Calculated properties

WC predicts that cubic GaSn<sub>3</sub> (space group Fm-3m, cubic) (fixed GaPb<sub>3</sub> cell) (remark: doubtful) has an average DOS within approximately ±0.2 eV of the Fermi level of 0.717 states/eV per atom and a mean Fermi speed of 8.587 10⁵ m/s.

PBEsol+SOC gives rock-salt InAs (space group Fm-3m, cubic) (biaxially strained by -0.8% in the (111) plane) an average DOS within approximately ±0.2 eV of the Fermi level of 0.564 states/eV per atom and a mean Fermi speed of 8.173 10⁵ m/s.

GFN1-xTB (tight binding) predicts that cubic Si<sub>7</sub>C (space group P-43m, cubic) has an average DOS within approximately ±0.2 eV of the Fermi level of 0.141 states/eV per atom.

GGA-PBE gives tetragonal HfMo<sub>2</sub>Nb<sub>2</sub>N<sub>5</sub> (space group I4mm, tetragonal) (remark: doubtful) an average DOS within approximately ±0.2 eV of the Fermi level of 0.406 states/eV per atom.

DFT-LDA predicts that AlMoGeN (space group P-6m2) (at 1.5 GPa) has an average DOS within approximately ±0.2 eV of the Fermi level of 0.476 states/eV per atom.

GGA-PBE predicts that Hf2ZrTi2N5 (space group Cm) (-1.2% biaxial strain in the (010) plane) has an average DOS within approximately ±0.2 eV of the Fermi level of 0.394 states/eV per atom and a mean in-plane stress (negative in compression) of -7.654 GPa.

vdW-DF-C09 gives tetragonal Si<sub>5</sub>CGe<sub>4</sub> (space group I-4m2, tetragonal) (biaxially strained by +2% in the (001) plane) (remark: doubtful) an average DOS within approximately ±0.2 eV of the Fermi level of 0.070 states/eV per atom.

optB86b-vdW gives trigonal ordered Zr<sub>0.5</sub>Ti<sub>0.5</sub> (space group P-3m1, trigonal) an average DOS within approximately ±0.2 eV of the Fermi level of 1.062 states/eV per atom and a mean Fermi speed of 2.459 10⁵ m/s.